Cu2InAlO4 (space group P-3m1)
functional: rev-vdW-DF2+U
volume per atom: 12.0 Å³ per atom